Simulation summary

amorphous SiO2 with 4.1 OH/nm², MoO2Cl2 adsorbed on a full inhibitor layer of dichlorodimethylsilane (bound by SiMe2Cl2 + H* → SiC2H6Cl* + HCl; 2.8 per nm²), 1.45 nm² periodic slab model; r²SCAN+rVV10 (remark: not checked against measurements; one patch of a glass that a learned potential made; the slab has a lower form); molecular adsorption energy (negative if bound): -0.44 eV
amorphous Al2O3 with 7.2 OH/nm², H2 adsorbed on a full inhibitor layer of (dimethylamino)trimethylsilane (bound by SiMe3(NMe2) + H* → SiC3H9* + C2H7N; 2.7 per nm²), 1.11 nm² periodic slab model; ωB97M-V//r²SCAN+rVV10 (remark: r2SCAN+rVV10 missed its lab check on layers' densities and losses; one patch of a glass that a learned potential made; the slab has a lower form); molecular adsorption energy (negative if bound): -0.13 eV
clean Mo(110), diethyl sulfide adsorbed, 1.12 nm² periodic slab model; rev-vdW-DF2//r²SCAN+rVV10 (remark: this method missed its lab check on desorption); molecular adsorption energy (negative if bound): -2.13 eV
amorphous Si3N4 with 4.3 NH2 and 4.3 NH per nm², MoCl5 adsorbed on a full inhibitor layer of CF3C2H4SH (bound by CF3C2H4SH + NH2* → C3H4SF3* + NH3; 3.4 per nm²), 1.16 nm² cell; r²SCAN+rVV10 (remark: not checked against measurements; one patch of a glass that a learned potential made; the slab has a lower form); molecular adsorption energy (negative if bound): -0.67 eV